Calculated properties

compound; symmetry; case; functional; remark; result
ordered Zr0.5Ti0.5I2; -; neutral I vacancy (site 2 of 4) in a sheet, 36-atom host supercell; r2SCAN+D3(BJ)-ATM; doubtful: the cells may be in different spin or electronic states, so their differences needn't come from the stated change; calculated widest gap near the Fermi level 0.500 eV
ordered AlAs0.75Sb0.25; I-42m, #121; S at the As position (site 1 of 2), sublattice concentration 1/15; DFT (LDA); -; "calculated widest gap near the Fermi level 1.013 eV; calculated gap between filled and empty levels 0.000 eV"
CsOsNO3; Pnma, #62; F at the O position (3-fold site), sublattice concentration 1/12; DFT-HSE06; -; "calculated gap between filled and empty levels 2.594 eV; net spin moment of the cell 1 μB; largest spin moment on one atom 0.322 μB"
Hf2V2SiGe; Cmcm; -; SOGGA; doubtful: it includes the strain energy of another functional's geometry; energy of mixing from HfVGe and HfVSi in the I4/mmm structure 0.788 meV/atom
Sr2Pd3AgBi4; P-4m2, #115; neutral Pd vacancy (5-fold site), pure-element reservoirs, 30-atom supercell; DFT-HSE06; doubtful: it includes the strain energy of another functional's geometry; formation energy 1.06 eV
Al2SiO5; Pnnm, #58; Li at the Si position, sublattice concentration 1/4; DFT-r2SCAN; -; "net spin moment of the cell 3 μB; largest spin moment on one atom 0.620 μB"
AgAlO2; P6_3/mmc, #194; Sb at the Ag position, sublattice concentration 1/8; DFT-r2SCAN; -; substitution energy 0.11 eV
Ag6InSb; P4/mmm, #123; Au at the Ag position (next to 8 Ag, 2 In and 2 Sb), sublattice concentration 1/24; HISS; -; density of states within about 0.4 eV of the Fermi level 0.220 states/eV per atom